crystal	system	functional	remark	result
amorphous In-Ga-Zn oxide (In:Ga:Zn = 2:1:1)	In atom (with a share of the trapped electrons; neighbours O at 2.13, 2.22, 2.26 and 2.29 Å; nearest metal In at 2.87 Å; 1.71 Å from the defect) at an O vacancy (charge 0; the missing O was bonded to 3 In; nearest metals In at 1.7 Å, In at 1.9 Å, In at 2.3 Å, In at 3.1 Å and Ga at 3.3 Å)	HSE06 on r2SCAN geometries	such values missed their lab check, which had only other elements; a learned potential made the glass	¹¹⁵In NQCC (C_Q) -264 MHz; EFG tensor asymmetry 0.39
adsorbate-free Al(111)	surface Al atom (bonded to 11 Al, and to Mo of the adsorbate; 2.3 Å below the adsorbate-free surface's top heavy atom; one of 2 alike) beside the adsorbed product of the step MoO2Cl* → MoO2* + Cl* (earlier: MoO2Cl2 dissociates at its bond to Cl), coverage 0.91 per nm²	r2SCAN ΔSCF on r2SCAN+rVV10 geometries	its lab check passed, but had no case like this; the product may have lower forms	binding energy E<sub>b</sub> of the aluminum 2p3/2 level with respect to the Fermi energy after calibration to one experimental line 72.49 eV; XPS chemical shift of Al 2p3/2 from the substrate component -0.17 eV; initial-state contribution to the Al 2p3/2 core-level shift relative to the substrate peak -0.27 eV; Al 2p3/2 final-state shift vs. the substrate line 0.10 eV
atomic Si adsorbed on Ru(10-11)	-	optB88-vdW//rev-vdW-DF2	the same calculation in rev-vdW-DF2 missed its lab check	formation energy w.r.t. SiH<sub>4</sub>(g) + H<sub>2</sub>(g) -1.90 eV
amorphous HfO2 with 6.7 OH per nm²	reaction MoCl5 → MoCl4* + Cl* at a full inhibitor layer of aniline (bound by aniline + OH* → C6H6N* + H2O; 4.2 per nm²), less one molecule per cell,, 1.19 nm² cell	r2SCAN+rVV10	not checked against measurements; from a constrained structure, not a true saddle; one patch of a glass that a learned potential made	apparent activation energy relative to the separated reactants -1.26 eV; activation barrier from the adsorbed state 0.59 eV; shift of the transition-state energy by the inhibitor, inhibited less uninhibited surface, each at its best site 1.31 eV
dried non-crystalline SiO<sub>2</sub> featuring exposed, strained Si sites and free OH groups at an areal density of 1.4 nm⁻²	reaction [C4H9S]* + MoO2Cl2 → Cl* + [C4H9S]MoO2Cl at a full inhibitor layer of butanethiol (bound by BuSH → C4H9S* + H*; 0.7 per nm²), 1.45 nm² cell	r2SCAN+rVV10	one patch of a glass that a learned potential made; the slab has a lower form	r‡(Mo–S) for the reacting atoms 2.37 Å; r‡(Cl–Si) for the reacting atoms 2.22 Å; r‡(Mo–Cl) for the reacting atoms 2.81 Å; r‡(S–Si) for the reacting atoms 2.70 Å
Ta<sub>2</sub>O<sub>5</sub> (amorphous)	one H2O molecule	r2SCAN+rVV10	not checked against measurements; a learned potential made the glass; for the intact gas, which may also react with the glass	E<sub>sol</sub> (most stable site, vs. free gas, < 0 if bound, median of 5 cells) -1.11 eV; ΔE<sub>sol</sub> with ZPE (most stable site, relative to the free gas, < 0 if bound, median of 5 cells) -0.98 eV
unimolecular decomposition of XeF<sub>3</sub>(g) to XeF<sub>2</sub>(g) and F(g)	-	B2GP-PLYP-D3(BJ)//ωB97X-D3(BJ)	not checked against measurements	bond dissociation energy D_0 -0.02 eV
the reactant complex of the gas-phase protolysis TaF5 + HN(CH3)2 → Ta(N(CH3)2)F4 + HF	singlet	ωB97X-D3(BJ)	-	r_Ta–F (bond cleaved in the reaction) 1.90 Å; Mayer bond order (MBO) of the Ta–F bond cleaved during the reaction 0.97; r_H–N (bond cleaved in the reaction) 1.02 Å; Mayer bond order (MBO) of the H–N bond cleaved during the reaction 0.95; Ta-N internuclear distance for the bond formed in going from reactants to products 2.31 Å; Ta-N MBO (bond formed on reaction) 0.45
CHNH* → HCN* + H* on the Si/Ti-terminated C54-TiSi<sub>2</sub>(131) surface (lattice parameters a < b < c)	-	harmonic transition-state theory on RPBE//rev-vdW-DF2	the surface itself rearranges	log10 of the reverse rate constant in s⁻¹ at 300 °C, per site at unit coverages 7.6
the aqueous cleavage of the Si-Si bond of SiH2-SiH2 in the ring SiH2(SiH2)3 (a cluster model of amorphous silicon) by F⁻	3 further explicit waters, etchant at 1 mol/L, an alternative to the lowest path found, associative path	ωB97M-V/SMD//B3LYP-D4	this method missed its lab check	Δ‡G at 25 °C (greatest increase from the reactants or any preceding local minimum) 55.3 kJ mol⁻¹
aqueous-phase reaction of [Zn(CH<sub>2</sub>N<sub>5</sub>)(H<sub>2</sub>O)<sub>5</sub>]⁺ with CH<sub>2</sub>N<sub>5</sub>⁻ giving [Zn(CH<sub>2</sub>N<sub>5</sub>)<sub>2</sub>(H<sub>2</sub>O)<sub>4</sub>] + H<sub>2</sub>O	ligand, in any protonation state: 5-aminotetrazolate	r2SCAN-D4/SMD//B3LYP-D4 with 12 explicit outer waters	the same calculation in ωB97M-V/SMD missed its lab check; the method's mean absolute error on like measurements is 1.9 log units	log K for binding at 25 °C 2.7
the gas-phase reaction WF6 + Si(NH2)4 → W(NH2)F5 + SiF(NH2)3	second reactant: a molecular model of an amino group; surface modeled: silicon nitride	r2SCAN-D4//ωB97X-D3(BJ)	not checked against measurements; part of the path wasn't followed, so the barrier may be higher	activation enthalpy ΔH‡ at 298 K relative to separated reactants (singlet pathway) 30.2 kJ mol⁻¹
the reaction CH2C(O)O* + O* → CHC(O)O* + OH* on Rh(111)	-	rev-vdW-DF2	this method missed its lab check	barrier height from the separately adsorbed reactants 1.69 eV
gaseous TiH2	name: titanium dihydride	ωB97M-V//ωB97X-D3(BJ)	-	proportion of Ti 3d character in the vertically ionised molecular orbital 57 %; proportion of Ti 4s character in the vertically ionised molecular orbital 36 %; proportion of the orbital vacated on vertical ionisation lying outside the occupied shells of the free atoms 4 %; r<sub>rms</sub> of the orbital vacated on vertical ionisation 1.4 Å
formation of the H⁺ fragment ion from gaseous BH<sub>2</sub>⁺ by neutral loss of BH	-	ωB97M-V//ωB97X-D3(BJ)	not checked against measurements	ΔE of dissociation at 0 K 8.75 eV
clean tungsten (110) surface	reaction SiH(NMe2)3 → SiH(NMe2)2* + NMe2* (SiH(NMe2)3 = tris(dimethylamino)silane) at a full inhibitor layer of butanethiol (bound by BuSH → C4H9* + S* + ½ H2; 2.7 per nm²), 1.48 nm² cell	r2SCAN+rVV10	not checked against measurements; an unconfirmed saddle; the inhibitors move aside, over an unknown barrier	apparent activation energy relative to the separated reactants 1.78 eV; activation barrier from the adsorbed state 2.66 eV; shift of the transition-state energy by the inhibitor, inhibited less uninhibited surface, each at its best site 3.87 eV